Simulation summary

interstitial In near the interface of amorphous HfO2 on amorphous In3GaZn2O8, 5.3 Å into the amorphous HfO2 from interface 1, bonded to 6 O at charge +3, bonded to 1 Hf + 4 O at charge +1
functional: TASK
remark: one site in one model; includes a wider rearrangement of the stack; the defect moves or rebonds away from this site; not converged with the cell's size; its depth differs with its charge; the same calculation in HSE06 missed its lab check
spacing of the (q/q−1) and (q+1/q) charge transition levels, U_eff = ε(q/q−1) − ε(q+1/q), at q = +2: -1.08 eV

In substituting for P near the pseudomorphic In0.5Ga0.5As/InP(001) interface, depth 8.1 Å in InP from interface 1, 4 In nearest neighbours
functional: hybrid DFT (HSE06)
remark: one site in one model; this method missed its lab check
spacing of the (q/q−1) and (q+1/q) charge transition levels, U_eff = ε(q/q−1) − ε(q+1/q), at q = 0: 0.33 eV
spacing of the (q/q−1) and (q+1/q) charge transition levels, U_eff = ε(q/q−1) − ε(q+1/q), at q = -1: 0.41 eV

nitrogen substituting for oxygen near the interface of amorphous Al2O3 on amorphous InGaZn4O7, interface 1, depth 6.4 Å into a-InGaZn4O7, CN(Ga) = 1, CN(In) = 1, CN(Zn) = 2
functional: TASK
remark: one site in one model; includes a wider rearrangement of the stack; the same calculation in HSE06 missed its lab check
spacing of the (q/q−1) and (q+1/q) charge transition levels, U_eff = ε(q/q−1) − ε(q+1/q), at q = +1: 0.12 eV
spacing of the (q/q−1) and (q+1/q) charge transition levels, U_eff = ε(q/q−1) − ε(q+1/q), at q = 0: -0.53 eV

interstitial H near the interface of SiO2 on relaxed Si0.25Ge0.75(001), a-SiO2, 1.0 Å from interface 2, bonding 1 Ge + 1 Si (charge +1) / 1 Si (charge -1)
functional: HISS
remark: one site in one model; its depth differs with its charge; the same calculation in HSE06 missed its lab check
spacing of the (q/q−1) and (q+1/q) charge transition levels, U_eff = ε(q/q−1) − ε(q+1/q), at q = 0: -0.08 eV